RPBE on rescaled r2SCAN geometries gives a freestanding 0.55-nm-diameter nanowire oriented along the [110] direction of dimolybdenum nitride (I41/amd, no. 141) (12-atom Mo8N4 repeat unit) (remark: partly reconstructed from the ideal cut; functionals differ widely on its moments; its moments gain little, and may vanish with more k-points) a largest atomic magnetic moment of 0.00 μB.
r²SCAN predicts that an unsupported (111) film with a thickness of 1.83 nm, made of titanium(III) nitride (Fm-3m, no. 225) (15 atomic planes, top and bottom surfaces terminated by titanium) (remark: magnetic here, unlike the bulk, perhaps spuriously) has a largest atomic magnetic moment of 0.49 μB, a lowest atomic magnetic moment (negative if opposed to the largest) of -0.12 μB and a net sum of the atomic magnetic moments (per 15-atom cell) of 0.78 μB.
PBEsol on rescaled r2SCAN geometries predicts that a freestanding 1.19-nm-diameter nanowire oriented along the [10-10] direction of tungsten monocarbide (P-6m2, no. 187) (54-atom W27C27 repeat unit) has a largest atomic magnetic moment of 0.11 μB, a lowest atomic magnetic moment (negative if opposed to the largest) of 0.00 μB and a net sum of the atomic magnetic moments (per 54-atom cell) of 0.39 μB.
RPBE on rescaled r2SCAN geometries predicts that a freestanding 0.46-nm-diameter nanowire oriented along the [0001] direction of osmium (P63/mmc, no. 194) (5-atom repeat unit) (remark: the relaxation wasn't fully converged; functionals differ widely on its moments) has a largest atomic magnetic moment of 0.57 μB, a lowest atomic magnetic moment (negative if opposed to the largest) of -0.04 μB and a net sum of the atomic magnetic moments (per 5-atom cell) of 0.63 μB.
r²SCAN predicts that cleavage on the (111) plane of RuAl (Pm-3m) (cut between atomic planes 0.86 Å apart, with Ru outermost on one side and Al on the other) (remark: r2SCAN probably overstates the clean faces' magnetism) has a largest atomic magnetic moment (at a rigid opening of 0.8 Å) of 0.38 μB, a largest atomic magnetic moment (at a rigid opening of 1.05 Å) of 0.46 μB, a largest atomic magnetic moment (at a rigid opening of 1.4 Å) of 0.50 μB, a largest atomic magnetic moment (at a rigid opening of 1.9 Å) of 0.73 μB, a largest atomic magnetic moment (at a rigid opening of 2.6 Å) of 1.06 μB and a largest atomic magnetic moment (at a rigid opening of 3.6 Å) of 1.24 μB.
RPBE on rescaled r2SCAN geometries gives a freestanding 1.06-nm-diameter nanowire oriented along the [100] direction of tungsten silicide (I4/mmm, no. 139) (21-atom W7Si14 repeat unit) (remark: functionals differ widely on its moments; its moments gain little, and may vanish with more k-points) a largest atomic magnetic moment of 0.00 μB.
PBEsol on rescaled r2SCAN geometries predicts that a free-standing 0.46 nm diameter [2-1-10] nanowire of VSi2 (P6222) (6 atoms per repeat, as V2Si4) (remark: its moments gain little, and may vanish with more k-points) has a largest atomic magnetic moment of 1.16 μB, a lowest atomic magnetic moment (negative if opposed to the largest) of -1.15 μB and a net sum of the atomic magnetic moments (per 6-atom cell) of 0.01 μB.
r²SCAN predicts that (111) cleavage with N occupying interstitial sites on the fracture plane in elemental silicon (Fd-3m, no. 227) (nitrogen sheet concentration 1.95/nm², equivalent to 1 in every 4 primitive planar cells, neutral supercell, split at an interlayer distance of 2.36 Å) has a largest atomic magnetic moment (at a rigid opening of 0.25 Å) of 0.14 μB, a largest atomic magnetic moment (at a rigid opening of 0.45 Å) of 0.12 μB, a largest atomic magnetic moment (at a rigid opening of 0.65 Å) of 0.10 μB, a largest atomic magnetic moment (at a rigid opening of 0.9 Å) of 0.16 μB, a largest atomic magnetic moment (at a rigid opening of 1.4 Å) of 0.23 μB and a largest atomic magnetic moment (at a rigid opening of 2.2 Å) of 0.26 μB.